Simulation summary

When Pt8Cr2P (P4/mmm) is calculated with r2SCAN, the ε″ (interband, 3 eV) is 16 and the ε″ (interband, 5 eV) is 7.3.

When HfZrPt2 (Amm2) is calculated with r2SCAN, the ε″ (interband, 0.5 eV) is 56, the ε″ (interband, 0.75 eV) is 51, the ε″ (interband, 1 eV) is 46, the ε″ (interband, 1.25 eV) is 31, the ε″ (interband, 1.5 eV) is 23 and the ε″ (interband, 2 eV) is 18.

When W3PdB3 (Cmcm) is calculated with r2SCAN, the ε″ (interband, 3 eV) is 18 and the ε″ (interband, 5 eV) is 11.

We ran r²SCAN+rVV10 on Bi2Se (P-3m1) and found that its ε″ (interband, 0.5 eV) is 45, its ε″ (interband, 0.75 eV) is 21, its ε″ (interband, 1 eV) is 12, its ε″ (interband, 1.25 eV) is 8.7, its ε″ (interband, 1.5 eV) is 17 and its ε″ (interband, 2 eV) is 36.

We ran r2SCAN on TaZrHf2N4 (P2/m) and found that its ε″ (interband, 0.5 eV) is 68, its ε″ (interband, 0.75 eV) is 51, its ε″ (interband, 1 eV) is 41, its ε″ (interband, 1.25 eV) is 17, its ε″ (interband, 1.5 eV) is 9.8 and its ε″ (interband, 2 eV) is 4.6.

When Y3P2S (Immm) is calculated with r2SCAN, the ε″ (interband, 3 eV) is 6.8 and the ε″ (interband, 5 eV) is 8.3.

We ran r2SCAN on Y2IrAu3Ga4 (P-4m2) and found that its ε″ (interband, 3 eV) is 12 and its ε″ (interband, 5 eV) is 6.8.

When GaRu4Sc5 (P4/mmm) is calculated with r2SCAN, the ε″ (interband, 3 eV) is 14 and the ε″ (interband, 5 eV) is 12.

When HoIn (Pm-3m) is calculated with r2SCAN, the ε″ (interband, 3 eV) is 12 and the ε″ (interband, 5 eV) is 4.5.

We ran r2SCAN on Al6GaZn (P4/mmm) and found that its ε″ (interband, 3 eV) is 7.2 and its ε″ (interband, 5 eV) is 1.3.

When Ir3La2Ge (R-3m) is calculated with r2SCAN, the ε″ (interband, 0.5 eV) is 80, the ε″ (interband, 0.75 eV) is 54, the ε″ (interband, 1 eV) is 34, the ε″ (interband, 1.25 eV) is 29, the ε″ (interband, 1.5 eV) is 29 and the ε″ (interband, 2 eV) is 22.

We ran r²SCAN+rVV10 on TcVSe4 (Cm) and found that its ε″ (interband, 3 eV) is 14 and its ε″ (interband, 5 eV) is 9.8.

When Ni2Y3Ge4 (C2/m) is calculated with r2SCAN, the ε″ (interband, 3 eV) is 11 and the ε″ (interband, 5 eV) is 11.

We ran r²SCAN+rVV10 on RhNb2S6 (C2/m) and found that its ε″ (interband, 0.5 eV) is 9.5, its ε″ (interband, 0.75 eV) is 11, its ε″ (interband, 1 eV) is 5.8, its ε″ (interband, 1.25 eV) is 5.1, its ε″ (interband, 1.5 eV) is 5.5 and its ε″ (interband, 2 eV) is 8.5.

We ran r2SCAN on PdMgBaGe2 (I-4m2) and found that its ε″ (interband, 3 eV) is 9.1 and its ε″ (interband, 5 eV) is 8.3.

When Pt2ScLaSi2 (P-3m1) is calculated with r2SCAN, the ε″ (interband, 0.5 eV) is 14, the ε″ (interband, 0.75 eV) is 22, the ε″ (interband, 1 eV) is 20, the ε″ (interband, 1.25 eV) is 20, the ε″ (interband, 1.5 eV) is 18 and the ε″ (interband, 2 eV) is 12.

When Ir2La6SeS3 (C2/m) is calculated with r²SCAN+rVV10, the ε″ (interband, 3 eV) is 9.2 and the ε″ (interband, 5 eV) is 7.9.

When Sn2Pt5Pd (Pbam) is calculated with r2SCAN, the ε″ (interband, 0.5 eV) is 13, the ε″ (interband, 0.75 eV) is 15, the ε″ (interband, 1 eV) is 20, the ε″ (interband, 1.25 eV) is 31, the ε″ (interband, 1.5 eV) is 34 and the ε″ (interband, 2 eV) is 44.

When ScPdLaS3 (P2_1/m) is calculated with r2SCAN, the ε″ (interband, 0.5 eV) is 12, the ε″ (interband, 0.75 eV) is 2.4, the ε″ (interband, 1 eV) is 3.2, the ε″ (interband, 1.25 eV) is 2.3, the ε″ (interband, 1.5 eV) is 2.2 and the ε″ (interband, 2 eV) is 4.3.

When BiLu2O2 (I4/mmm) is calculated with r2SCAN, the ε″ (interband, 3 eV) is 1.2 and the ε″ (interband, 5 eV) is 9.1.

When Ni2CrMo (I4/mmm) is calculated with r2SCAN, the ε″ (interband, 3 eV) is 26 and the ε″ (interband, 5 eV) is 9.3.

When Zn3Cu2Ca3 (Cmcm) is calculated with r2SCAN, the ε″ (interband, 0.5 eV) is 96, the ε″ (interband, 0.75 eV) is 57, the ε″ (interband, 1 eV) is 41, the ε″ (interband, 1.25 eV) is 26, the ε″ (interband, 1.5 eV) is 19 and the ε″ (interband, 2 eV) is 13.

When Zr3InS (C2/m) is calculated with r2SCAN, the ε″ (interband, 0.5 eV) is 39, the ε″ (interband, 0.75 eV) is 34, the ε″ (interband, 1 eV) is 29, the ε″ (interband, 1.25 eV) is 27, the ε″ (interband, 1.5 eV) is 22 and the ε″ (interband, 2 eV) is 20.

We ran r2SCAN on IrZr2Ge2 (P4/mbm) and found that its ε″ (interband, 0.5 eV) is 8.5, its ε″ (interband, 0.75 eV) is 17, its ε″ (interband, 1 eV) is 22, its ε″ (interband, 1.25 eV) is 19, its ε″ (interband, 1.5 eV) is 22 and its ε″ (interband, 2 eV) is 19.